Computed values

PBEsol on HSE06 geometries predicts that a Cu–Sn defect pair (Cu$_{\mathrm{Zn}}$–Sn$_{\mathrm{Zn}}$) in zincite (ZnO) (charge +2, spin 1/2, about C1 symmetry, nucleus: Cu with 4 O at 1.89 to 2.30 Å, part of the defect and with the most spin) (remark: not checked against measurements) has a ⁶³Cu quadrupole coupling constant C$_{Q}$ of 55.0 MHz.
HSE06 gives a Ca–Cu defect pair (Ca$_{\mathrm{Al}}$–Cu$_{\mathrm{i}}$) in α-Al$_{2}$O$_{3}$ (charge +1, spin 1/2, about C1 symmetry, nucleus: Cu with 6 O at 1.86 to 2.03 Å and 2 Al at 2.23 to 2.27 Å, part of the defect and with the most spin) (remark: not checked against measurements) a ⁶³Cu quadrupole coupling constant C$_{Q}$ of -117 MHz and a η$_{Q}$ of 0.11.